First-principles data

Task: estimate the HISS result for a Pd substitutional on Zr (Pd_Zr) in m-zirconium oxide (net magnetization 2 μB (q = +2), 1 μB (q = +1), metastable geometry for q = +1) (remark: the same atoms are lower as another defect; the host also self-traps holes; such barriers missed their lab check, and real ones can be far lower).
Answer: classical capture barrier from the configuration-coordinate curves (hole capture at charge +1) 0.01 eV and Marcus capture barrier (hole capture at charge +1) 0.01 eV

Task: estimate the rev-vdW-DF2 result for atomic phosphorus incorporated interstitially just below the Si-terminated (10-12) facet of TaSi2 (1.0 P atoms/nm², lowest-energy site within 2.15 Å below the surface) (remark: a host atom moved far off its site; metastable, as a structure with a displaced host atom lies over 1 eV lower).
Answer: vibrational frequency of P in the fixed host (lowest of three modes) 239 cm⁻¹, vibrational frequency of P in the fixed host (middle of three modes) 320 cm⁻¹ and vibrational frequency of P in the fixed host (highest of three modes) 470 cm⁻¹

Q: What does HSE06 give for the complex formed by an Al substitutional on Hf and an Al substitutional on Zr (Al_Hf–Al_Zr) in hafnium zirconate (Pc, monoclinic) (polar orthorhombic phase, Hf and Zr in alternate (001) planes, charge -1, spin 1/2, about C1 symmetry, nucleus: Al with 6 O at 1.90 to 2.16 Å, part of the defect, 4.28 Å from the atom with the most spin) (remark: this charge is never the stable one)?
A: The quadrupole coupling eQVzz/h of ²⁷Al is 3.33 MHz, the field-gradient asymmetry η is 0.46 and the net spin on the atom (in its Voronoi cell) is 0.000 electrons.

Q: What does PBEsol give for the band of the skeletal bend at C bonded to two C and O (mixed with the rock of CH3 bonded to C; antisymmetric Ir-O stretch of O bonded to C and Ir; the 2nd highest in wavenumber of 4 such; 6 modes per cell) at the reacting site after the step Si-H* + Ir(acac)3 → Si-Ir(acac)2* + Hacac on 2×1-reconstructed (100) face of silicon with one hydrogen atom chemisorbed on every dimer atom (computational cell 1.2 nm² in area) (remark: not checked against measurements; the product may have lower forms)?
A: The infrared intensity (per cell, field normal to the surface) is 1.0 km/mol.